Calculations on Hg3SSeTe (Imm2) with DFT (r2SCAN) yield an energy of formation of -0.21 eV/atom.